Simulation summary

hexagonal ordered ScGa0.5Al0.5O3 in P-6m2, hexagonal by GW (G₀W₀@PBE) → theoretical minimum direct band gap 5.546 eV
rhombohedral ClHNa2 in R-3m, rhombohedral, under biaxial strain of +3% in the (0001) plane, other dimensions fixed by DFT-PBEsol → theoretical minimum direct band gap 3.815 eV
tetragonal OP2Sr4 in I4/mmm, tetragonal, with the lattice vectors of Sr4As2O by HSE06@PBE → theoretical minimum direct band gap 2.178 eV
tetragonal HfO9Sr3Ti2 in P4/mmm, tetragonal, +6.75% shear, axes [100] and [001] by DFT-PBE (remark: doubtful: the cell may not be fully relaxed) → theoretical minimum direct band gap 1.900 eV
trigonal Cl3K2Na in P-3m1, trigonal, -1.2% equibiaxial strain in (0001) by GW (G₀W₀@PBE) → theoretical minimum direct band gap 7.912 eV
tetragonal ordered Sn0.25Si0.75 in P-4m2, tetragonal, under biaxial strain of +3% in the (001) plane, other dimensions fixed by PBE0 → theoretical minimum direct band gap 1.825 eV
orthorhombic CaO3Sn in Amm2, orthorhombic by DFT (LDA) → theoretical minimum direct band gap 2.417 eV
orthorhombic AlO3Y in Imma, orthorhombic by AM05 → theoretical minimum direct band gap 4.376 eV
trigonal AsB2Sb in P3m1, trigonal by PW91 → theoretical minimum direct band gap 0.992 eV
Bi2GeTe4, atomically thin sheet by DFT-PBE → theoretical minimum direct band gap 0.705 eV
BiSbSnTe4, atomically thin sheet, -1% in-plane biaxial strain by DFT-PBEsol → theoretical minimum direct band gap 0.783 eV
ordered GeSe0.5Te0.5, atomically thin sheet by HSE03 → theoretical minimum direct band gap 0.894 eV
orthorhombic BaO6SnSrTi in Pmm2, orthorhombic by DFT (LDA) → theoretical minimum direct band gap 3.224 eV
wurtzite InSb in P6_3mc, hexagonal by DFT-r2SCAN (remark: doubtful: the gap is so narrow that the bands may be crossed or inverted) → theoretical minimum direct band gap 0.049 eV; vs measured: InSb (zincblende, F-43m): band gap 0.18 eV (298 K)
tetragonal O6Pb2SnZr in I4mm, tetragonal by LAK → theoretical minimum direct band gap 3.273 eV
β-Sn3N4 in P63/m by mBJ → theoretical minimum direct band gap 1.059 eV; vs measured: Sn3N4 (γ, spinel, Fd-3m): band gap 1.55 eV
hexagonal ordered W0.75Mo0.25Se2 in P-6m2, hexagonal by r2SCAN+rVV10 → theoretical minimum direct band gap 1.331 eV
BrIn, atomically thin sheet by PBE+SOC → theoretical minimum direct band gap 2.403 eV
monoclinic AlAsB2N2 in Cm, monoclinic, with the lattice vectors of AlB2N2P by GW (G₀W₀@PBE) → theoretical minimum direct band gap 2.241 eV
tetragonal IMgScSe2 in I-4m2, tetragonal by optB86b-vdW → theoretical minimum direct band gap 1.800 eV
SnGeO4 in I-4m2, +2.4% uniaxial strain along [001], other dimensions held by GW (G₀W₀@PBE) → theoretical minimum direct band gap 2.650 eV
LiSbO2 in Pmma by PBEsol+D3 → theoretical minimum direct band gap 2.082 eV
antifluorite Li2S in Fm-3m, cubic by GW (G₀W₀@PBE) → theoretical minimum direct band gap 6.005 eV
HfZr2O6 in P-3m1 by optB86b-vdW → theoretical minimum direct band gap 3.701 eV